Calculated properties

DFT-HSE06 gives MgZn4S4Te (I-4m2, No. 119) a calculated smallest direct gap of 2.336 eV.
DFT-PBEsol predicts that Cd7BeS6Se2 (P3m1) (-2% biaxial strain in the (11-20) plane) has a calculated smallest direct gap of 0.681 eV.
DFT-HSE06 predicts that In7AlSb8 (Amm2, No. 38) (uniaxial strain ∥ [010]: -3%) has a calculated smallest direct gap of 0.432 eV, an energy relative to the unstrained cell of 6.710 meV/atom and a uniaxial stress, positive in tension of -2.112 GPa.
HSEsol gives CH3Br (P21/c) a calculated smallest direct gap of 5.631 eV.